Computed values

Formula & Symmetry & System & Functional & Remark & Result \\
\hline
rock-salt RbCl & Fm-3m & (001) surface, 10.0 Å film & MS2 & - & IP 6.20 eV \\
(010)-oriented PdTiSi$_2$ surface & Pmc2$_1$ & 4.8 Å film & DFT (r2SCAN) & - & conduction band minimum below the vacuum level 4.48 eV \\
WNbTaC$_3$ & Imm2 & - & WC & doubtful: it includes the strain energy of another functional's geometry & formation energy per atom -0.43 eV atom⁻¹ \\
MnCo3 & Pmmm & (110) surface, 4.0 Å film & DFT (r2SCAN) & doubtful: it includes the strain energy of another functional's geometry & surface energy γ 1.91 J/m² \\